Within OFR2, SrAg2GaGe in I4mm (remark: doubtful: it includes the strain energy of another functional's geometry) is found to have a formation energy of -0.36 eV/atom.
Within DFT (PBEsol), Ta3Al2 in P4/mbm is found to have a formation energy of -0.20 eV/atom.
A sheet of WMoS2Te2 in Pm (1 layer) was studied in PET-OMAD-S (machine-learned potential) (remark: doubtful: it includes the strain energy of another functional's geometry), where its formation energy equals -0.53 eV/atom.
Sr2CdBiSb in Cmc21 was studied in vdW-DF-cx (remark: doubtful: it includes the strain energy of another functional's geometry), where its formation energy equals -0.86 eV/atom.
Within DFT (r2SCAN), InGaAl8N10 in P4/m is found to have a formation energy of -1.13 eV/atom.
molybdenum tetrabromide in C2/m was studied in vdW-DF, where its formation energy equals -0.90 eV/atom. When MoBr4 (phase not stated) is measured, the formation enthalpy is -76.8 kcal/mol (298 K).
BaSr3Au2O in Immm was studied in DFT (PBEsol), where its formation energy equals -1.12 eV/atom.
Within DFT (PBEsol), In5AlAs2P4 in P1 is found to have a formation energy of -0.26 eV/atom.
MnNi2Cu in I4/mmm was studied in DFT (PBEsol), where its formation energy equals -0.02 eV/atom.
Pt6AuCu5 in Immm was studied in DFT (r2SCAN), where its formation energy equals -0.11 eV/atom.
Within DFT (LDA), In2Al5P2As5 in R3m (remark: doubtful: it includes the strain energy of another functional's geometry) is found to have a formation energy of -0.40 eV/atom.
La3AgAu in Cmcm was studied in DFT (r2SCAN), where its formation energy equals -0.44 eV/atom.
Within r2SCAN+SOC, Y5ScAsS5 in P1 is found to have a formation energy of -2.20 eV/atom.
Hf3TaSiGe in Aem2 was studied in BLYP (remark: doubtful: it includes the strain energy of another functional's geometry), where its formation energy equals -0.44 eV/atom.
Within SevenNet-0 (machine-learned potential), scandium pyrogermanate in P21/c is found to have a formation energy of -2.58 eV/atom.
Within SCAN+rVV10, Al3GaSe2S2 in Cm is found to have a formation energy of -0.82 eV/atom.
Ba3Ca3As2P4 in P-62m was studied in DFT (LDA) (remark: doubtful: it includes the strain energy of another functional's geometry), where its formation energy equals -1.09 eV/atom.
Tl2PtCl5Br in I4mm was studied in hybrid DFT (HSE06), where its formation energy equals -0.86 eV/atom.
Y6Pd4MgGa in I4/mmm was studied in AM05 (remark: doubtful: it includes the strain energy of another functional's geometry), where its formation energy equals -0.67 eV/atom.
LaYCu2Hf4N8 in Amm2 was studied in hybrid DFT (HSE06), where its formation energy equals -1.39 eV/atom.
LaRhGa in P-62m was studied in MS-PBEl (remark: doubtful: it includes the strain energy of another functional's geometry), where its formation energy equals -0.82 eV/atom.
Within hybrid DFT (HSE06), Pt3B2 in R-3c is found to have a formation energy of -0.33 eV/atom.
MgSc3Au2 in P4/mmm was studied in DFT (PBEsol), where its formation energy equals -0.57 eV/atom.
Within DFT (r2SCAN), Rh4Cu in R-3m is found to have a formation energy of 0.03 eV/atom.
Within DFT (LDA), 6H-BaFeO3 in P63/mmc (remark: doubtful: it includes the strain energy of another functional's geometry) is found to have a formation energy of -2.55 eV/atom.
Within DFT (PBEsol), ZrTi5BSb2 in Amm2 is found to have a formation energy of -0.61 eV/atom.
Within hybrid DFT (HSE06), ZrAg2In in Fm-3m (remark: doubtful: it includes the strain energy of another functional's geometry) is found to have a formation energy of -0.16 eV/atom.
MnPSe4 in C2/m was studied in r2SCAN+rVV10 (remark: doubtful: it includes the strain energy of another functional's geometry), where its formation energy equals -0.33 eV/atom.
Within GAM, Cu2Ag2TiTe4 in C2 is found to have a formation energy of -0.11 eV/atom.
Within r2SCAN+SOC, CdHg3BeSTe4 in Pm (remark: doubtful: it includes the strain energy of another functional's geometry) is found to have a formation energy of -0.28 eV/atom.
Within hybrid DFT (HSE06), Na4Al2Sc2Te5Se3 in Cm is found to have a formation energy of -1.17 eV/atom.
Within vdW-DF-cx, Hf2Zr3TiIn2 in Fmmm (remark: doubtful: it includes the strain energy of another functional's geometry) is found to have a formation energy of -0.19 eV/atom.